{"formula": "CCHC(CHC)CHC adsorbed on the Co(0001) surface", "xc": "rev-vdW-DF2", "remark": "this method missed its lab check", "formation energy (against CH4(g) and H2(g)) [eV]": 8.27}
{"formula": "N on O's site in amorphous In-Ga-Zn oxide (In:Ga:Zn = 4:1:1)", "case": "at an O site originally bonded to Ga at 1.98 Å, In at 2.11 Å, In at 2.23 Å, In at 2.43 Å, Fermi level at the conduction band minimum, against ½N2 and ½O2", "xc": "HSE06", "remark": "a learned potential made the glass; not checked against measurements, and a related check on crystals missed; one site in one model", "formation energy (charge +1) [eV]": 5.66, "formation energy (charge -1) [eV]": 4.41}
{"formula": "CH3C(CH2)C(CH2)CH2 adsorbed on the Ru(10-15) surface", "xc": "optB88-vdW//rev-vdW-DF2", "remark": "the same calculation in rev-vdW-DF2 missed its lab check", "formation energy (against CH4(g) and H2(g)) [eV]": 3.16}
{"formula": "NH2 adsorbed on (112)-oriented, Si-terminated tetragonal MoSi2 after prior adsorption of 9.7 N atoms/nm²", "case": "surface cell area 1.24 nm²", "xc": "optB88-vdW//rev-vdW-DF2", "remark": "the same calculation in rev-vdW-DF2 missed its lab check on clean surfaces; the surface itself rearranges; the layer has a lower arrangement that the search missed; may include a further rebuilding of the surface", "formation energy (against NH3(g) and H2(g)) [eV]": -1.62, "change in adsorption energy from the clean surface (positive if weaker) [eV]": -0.57}